DFT results

When C₁₄H₁₅N₃O₅S₂ [P1] is calculated with r²SCAN+rVV10, the nearest neighbours (H–N) is 1.01 Å, the nearest neighbours (C–H) is 1.08 Å, the nearest neighbours (O–N) is 1.23 Å, the nearest neighbours (C–N) is 1.32 Å, the nearest neighbours (C–C) is 1.38 Å and the nearest neighbours (O–S) is 1.45 Å. We ran r²SCAN on AgFe₄Ta [F4̄3m] and found that its states at the Fermi level per eV per atom of its element (Ta 5d) is 1.24, its states at the Fermi level per eV per atom of its element (Fe 3d) is 1.19 and its states at the Fermi level per eV per atom of its element (Ag 4d) is 0.17. When Cr₄HgCuS₈ [F4̄3m] is calculated with r²SCAN, the sizes of spin moments (with spin-orbit coupling, Cu) is 0.19 μB, the sizes of spin moments (with spin-orbit coupling, Cr) is 2.74 μB and the net spin moment (with spin-orbit coupling) is 11.07 μB per formula unit. We ran r²SCAN on K3Na2NpO6 [C2/m] and found that its energy above hull is 8 meV/atom, its cohesive energy is 4.41 eV/atom, its density is 4.44 g/cm³ and its formation energy with spin-orbit coupling is -2.269 eV/atom. When Ga₄Zn₇Sc₃ [C2/m] is calculated with r²SCAN, the states at the Fermi level per eV per atom of its element (Sc 3d) is 0.76, the states at the Fermi level per eV per atom of its element (Zn 3d) is 0.011, the states at the Fermi level per eV per atom of its element (Ga 4s) is 0.020 and the states at the Fermi level per eV per atom of its element (Ga 4p) is 0.21. When ZrFeBr₆ [C2/c] is calculated with r²SCAN+U+rVV10, the mean Bader charge (Fe) is 1.25 e, the mean Bader charge (Zr) is 2.28 e and the mean Bader charge (Br) is -0.59 e. We ran r²SCAN on PuNa₂F₆ [Immm] and found that its electron mass (along a) is 5.1 m_e. When Mg₃YLa₄ [P4/mmm] is calculated with r²SCAN, the magnetic moment is 0.00 μB/atom. We ran HSE on LaSrON [P4/mmm] and found that its calculated least direct gap is 1.36 eV, its calculated band gap with spin-orbit coupling is 1.02 eV and its calculated least direct gap with spin-orbit coupling is 1.20 eV. We ran r²SCAN on Mg₅Si₂O₈F₂ [P2₁/c] and found that its field gradient Vzz (Si) is -1.91 ×10²¹ V/m², its field gradient's asymmetry (Si) is 0.22, its field gradient Vzz (F) is -4.70 ×10²¹ V/m² and its field gradient's asymmetry (F) is 0.70. We ran r²SCAN on ZrSc₃ [Imm2] and found that its site moments (Zr) is -0.08 μB. When RuMnV₄ [P4/mmm] is calculated with r²SCAN, the reflectance (450 nm) is 59 %, the reflectance (550 nm) is 60 %, the reflectance (633 nm) is 59 % and the reflectance (650 nm) is 59 %. We ran r²SCAN on SnFe₆Sc₁₂ [Im3̄] and found that its magnetisation is 0.24 T and its spin polarisation at Fermi level is -17 %. When Y₄CPSe₂ [P2/m] is calculated with r²SCAN, the nearest neighbours (Y–C) is 2.56 Å, the nearest neighbours (Y–P) is 2.74 Å and the nearest neighbours (Y–Se) is 2.87 Å. When CuTa2O6 [P-1] is calculated with HSE, the calculated least direct gap is 4.16 eV and the calculated band gap with spin-orbit coupling is 3.93 eV. As measured, CuTa2O6 (phase not stated) has a band gap of 2.4 eV (approximate). When CsSmSiS4 [P212121] is calculated with HSE (remark: 4f levels left out), the calculated least direct gap is 3.84 eV. When CoZr₂ [I4/mcm] is calculated with r²SCAN, the interband ε2 (3 eV) is 15 and the interband ε2 (5 eV) is 9.0. We ran r²SCAN on Ru₅WTa₆ [Immm] and found that its unscreened plasma energy of free electrons is 4.11 eV, its least unscreened plasma energy over polarisations is 3.58 eV, its lowest plasmon is 16.38 eV, its sunlight absorbed by an opaque piece is 41 %, its daylight through a 10 nm film is 15 % and its width of hyperbolic range is 0.00 eV. We ran r²SCAN+U shifted to the HSE06 gap on GaFeF₅ [C2/m] and found that its refractive index at 589 nm (at 3° from b) is 1.49, its refractive index at 589 nm (at 22° from c) is 1.49 and its refractive index at 589 nm (at 60° from a) is 1.50. When YbSr₂S₃ [P3̄m1] is calculated with r²SCAN+rVV10, the unscreened plasma energy of free electrons is 0.81 eV, the lowest plasmon is 12.02 eV, the sunlight absorbed by an opaque piece is 85 %, the daylight through a 10 nm film is 87 %, the width of hyperbolic range is 0.00 eV and the mean interband ε2 from 800 to 2500 nm is 2.8. We ran r²SCAN on WC-type tantalum arsenide and found that its quadrupole coupling size (As) is 3.02 MHz and its highest NQR line (As) is 1.51 MHz. We ran r²SCAN on cubic Laves phase Al₂Tm and found that its states at the Fermi level per eV per atom of its element (Tm 5d) is 1.01 and its states at the Fermi level per eV per atom of its element (Al 3p) is 0.32. When Hg₂Y [P6/mmm] is calculated with r²SCAN, the mean spins with what they induce (Y) is 0.22 μB. We ran r²SCAN on CuSc₂Ge [P2₁/m] and found that its volume is 18.4 Å³/atom.